First-principles data

hexagonal NiCl₂ (P6₃mc), nanosheet, 1 layer / rVV10 / magnetic moment per atom 0.67 μ_B/atom
rhombohedral Nb₂V₃Al (R3̄m) / mBEEF / E_f -0.14 eV per atom